Computed values

formula  space group  theory  compression modulus [GPa]
AlO$_2$Rb  I$\bar{4}$2d  SevenNet-l3i5 (machine-learned potential)  70
ordered Sr$_{0.375}$Ca$_{0.625}$  Cmmm  PET-OMat-S (machine-learned potential)  14
Co$_3$FeSc$_4$  I4/mmm  PBEsol  133
Cu$_5$Ta  P4/mmm  PBEsol  173
C$_2$La$_2$O  C2/c  SevenNet-l3i5 (machine-learned potential)  94
Zn2Hg3SeTe4  C2  Stillinger-Weber (force field)  50
IrTiV$_2$  Ama2  PBEsol  232
HfIr8  I4/mmm  PBEsol  343
AuPt$_3$Zn$_2$  P4/mmm  PBEsol  210
Fe2P-type GePt$_2$  P$\bar{6}$2m  PBEsol  207
FeHZr  Pmma  PET-OMat-S (machine-learned potential)  129
In3Al2GaP6  Cm  PBEsol  76